PBE0-D3(BJ)//ωB97X-D3(BJ) gives electron-impact dissociative attachment of CH3CCl3 gas forming CCl3CH2 and H⁻ (parent molecule: 1,1,1-trichloroethane) (remark: not checked against measurements) a reaction threshold energy from thermochemistry at 0 K of 3.64 eV.

CCSD(T)//ωB97X-D3(BJ) gives the gas-phase dissociative electron attachment e⁻ + YH(NHMe)2 → YH(NHMe) + NHMe⁻ (remark: not checked against measurements) a reaction threshold energy from thermochemistry at 0 K of 3.54 eV.

PBE0-D3(BJ)//ωB97X-D3(BJ) gives electron-impact dissociative attachment of TiOCl2 gas forming TiCl2 and O⁻ (remark: not checked against measurements) a reaction threshold energy from thermochemistry at 0 K of 4.95 eV.

B2GP-PLYP-D3(BJ)//ωB97X-D3(BJ) predicts that the gas-phase dissociative ionization e⁻ + Si(OH)(OtBu)2 → Si(OtBu)2 + OH⁺ + 2 e⁻ (remark: not checked against measurements) has a reaction threshold energy from thermochemistry at 0 K of 16.38 eV.

ωB97M-V//ωB97X-D3(BJ) gives the gas-phase dissociative ionization e⁻ + GeCl3(Me-amd) → GeCl3⁺ + Me-amd + 2 e⁻ (Me-amd: N,N'-dimethylacetamidinato) (remark: not checked against measurements) a reaction threshold energy from thermochemistry at 0 K of 11.79 eV.

PBE0-D3(BJ)//ωB97X-D3(BJ) predicts that the gas-phase dissociative ionization e⁻ + IrBr2 → IrBr⁺ + Br + 2 e⁻ (remark: not checked against measurements) has a reaction threshold energy from thermochemistry at 0 K of 12.29 eV.

CCSD(T)//ωB97X-D3(BJ) predicts that the gas-phase dissociative ionization e⁻ + ZnEtBr → ZnEt⁺ + Br + 2 e⁻ (remark: not checked against measurements) has a reaction threshold energy from thermochemistry at 0 K of 11.10 eV.

CCSD(T)//ωB97X-D3(BJ) gives the gas-phase dissociative electron attachment e⁻ + OsO2Cl → OsO2⁻ + Cl (remark: not checked against measurements; some of this molecule's thresholds have a large triples correction) a reaction threshold energy from thermochemistry at 0 K of 1.14 eV.

CCSD(T)//ωB97X-D3(BJ) predicts that the gas-phase dissociative ionization e⁻ + MoH2Cl3 → MoHCl3 + H⁺ + 2 e⁻ (remark: not checked against measurements) has a reaction threshold energy from thermochemistry at 0 K of 15.52 eV.

r²SCAN-D4//ωB97X-D3(BJ) gives electron-impact ion-pair formation from gas-phase C2H5F giving CH3CHF⁺ and H⁻ (parent molecule: fluoroethane) (remark: not checked against measurements) a reaction threshold energy from thermochemistry at 0 K of 11.22 eV.

r²SCAN-D4//ωB97X-D3(BJ) gives the gas-phase dissociative electron attachment e⁻ + Ga(tBu) → Ga + tBu⁻ (remark: not checked against measurements) a reaction threshold energy from thermochemistry at 0 K of 2.15 eV.

ωB97M-V//ωB97X-D3(BJ) predicts that the gas-phase dissociative ionization e⁻ + Ti(iPr)(OMe)3 → Ti(OMe)3 + iPr⁺ + 2 e⁻ (remark: not checked against measurements) has a reaction threshold energy from thermochemistry at 0 K of 9.25 eV.

r²SCAN-D4//ωB97X-D3(BJ) gives the gas-phase dissociative electron attachment e⁻ + MoCl5(NH2) → MoCl5⁻ + NH2 (remark: not checked against measurements) a reaction threshold energy from thermochemistry at 0 K of -2.33 eV.

B2GP-PLYP-D3(BJ)//ωB97X-D3(BJ) gives the gas-phase ion-pair formation e⁻ + toluene → CH2Ph⁺ + H⁻ + e⁻ (remark: not checked against measurements) a reaction threshold energy from thermochemistry at 0 K of 10.37 eV.

B2GP-PLYP-D3(BJ)//ωB97X-D3(BJ) gives the gas-phase reaction e + AuI2 → AuI + I⁺ + 2e (remark: not checked against measurements) a reaction threshold energy from thermochemistry at 0 K of 12.23 eV.

B2GP-PLYP-D3(BJ)//ωB97X-D3(BJ) predicts that S⁻ formation via the gas-phase ion-pair process ScS + e → S⁻ + Sc⁺ + e (remark: not checked against measurements) has a reaction threshold energy from thermochemistry at 0 K of 9.31 eV.

B2GP-PLYP-D3(BJ)//ωB97X-D3(BJ) gives the gas-phase dissociative electron attachment e⁻ + InCl3 → InCl2 + Cl⁻ (remark: not checked against measurements) a reaction threshold energy from thermochemistry at 0 K of 0.08 eV.

B2GP-PLYP-D3(BJ)//ωB97X-D3(BJ) gives the gas-phase dissociative electron attachment e⁻ + SnH3Ph → SnH3 + Ph⁻ (remark: not checked against measurements) a reaction threshold energy from thermochemistry at 0 K of 2.33 eV.

PBE0-D3(BJ)//ωB97X-D3(BJ) predicts that the gas-phase dissociative electron attachment e⁻ + RuOBr4 → RuOBr3⁻ + Br (remark: not checked against measurements) has a reaction threshold energy from thermochemistry at 0 K of -2.59 eV.

ωB97M-V//ωB97X-D3(BJ) predicts that electron-impact ion-pair formation from gas-phase InClBr giving InBr⁺ and Cl⁻ (remark: not checked against measurements) has a reaction threshold energy from thermochemistry at 0 K of 7.56 eV.

r²SCAN-D4//ωB97X-D3(BJ) gives the appearance of Al⁺ from gas-phase AlCl under electron impact (co-products: Cl + 2 e⁻) (remark: not checked against measurements) a reaction threshold energy from thermochemistry at 0 K of 11.31 eV.

PBE0-D3(BJ)//ωB97X-D3(BJ) predicts that the gas-phase dissociative ionization e⁻ + ZnMe(SiH3) → Zn(SiH3)⁺ + CH3 + 2 e⁻ (remark: not checked against measurements) has a reaction threshold energy from thermochemistry at 0 K of 9.81 eV.

r²SCAN-D4//ωB97X-D3(BJ) predicts that the gas-phase ion-pair formation e⁻ + Mo(iPr)Cl5 → MoCl5⁻ + iPr⁺ + e⁻ (remark: not checked against measurements) has a reaction threshold energy from thermochemistry at 0 K of 3.99 eV.

ωB97M-V//ωB97X-D3(BJ) gives electron-impact ion-pair formation from gas-phase GeH2(AsH3) giving GeH(AsH3)⁺ and H⁻ (remark: not checked against measurements) a reaction threshold energy from thermochemistry at 0 K of 8.83 eV.

CCSD(T)//ωB97X-D3(BJ) gives the gas-phase reaction e + FeCl(CO)2 → Fe(CO)2 + Cl⁺ + 2e (remark: not checked against measurements; a ground state's spin is unsure; spin-contaminated) a reaction threshold energy from thermochemistry at 0 K of 16.90 eV.

ωB97M-V//ωB97X-D3(BJ) predicts that the gas-phase dissociative ionization e⁻ + Ru(acac)2 → Ru(acac) + acac⁺ (rearranged) + 2 e⁻ (acac: acetylacetonato) (remark: not checked against measurements; a ground state's spin is unsure) has a reaction threshold energy from thermochemistry at 0 K of 12.71 eV.

PBE0-D3(BJ)//ωB97X-D3(BJ) gives the gas-phase ion-pair formation e⁻ + Ta(O)H(OiPr)2 → TaH(OiPr)2⁺ + O⁻ + e⁻ (remark: not checked against measurements) a reaction threshold energy from thermochemistry at 0 K of 12.76 eV.

CCSD(T)//ωB97X-D3(BJ) predicts that the gas-phase ion-pair formation e⁻ + AsOCl3 → AsCl3⁺ + O⁻ + e⁻ (remark: not checked against measurements) has a reaction threshold energy from thermochemistry at 0 K of 12.10 eV.

B2GP-PLYP-D3(BJ)//ωB97X-D3(BJ) predicts that the gas-phase dissociative electron attachment e⁻ + Nb(O)Me3 → Nb(O)Me2⁻ + CH3 (remark: not checked against measurements; a ground state's spin is unsure) has a reaction threshold energy from thermochemistry at 0 K of 2.18 eV.

ωB97M-V//ωB97X-D3(BJ) predicts that the gas-phase dissociative electron attachment e⁻ + Mo(iPrCp)H → MoH + iPrCp⁻ (remark: not checked against measurements; a ground state's spin is unsure) has a reaction threshold energy from thermochemistry at 0 K of 1.41 eV.

ωB97M-V//ωB97X-D3(BJ) gives dissociative electron attachment to gas-phase Si(CF3)4 producing Si(CF3)3⁻ and CF3 (remark: not checked against measurements) a reaction threshold energy from thermochemistry at 0 K of -0.06 eV.

ωB97M-V//ωB97X-D3(BJ) gives the gas-phase dissociative ionization e⁻ + HfF2(NMe2)2 → HfF2(NMe2) + NMe2⁺ + 2 e⁻ (remark: not checked against measurements; a ground state's spin is unsure; the ion is taken intact, though it has a lower isomer) a reaction threshold energy from thermochemistry at 0 K of 12.86 eV.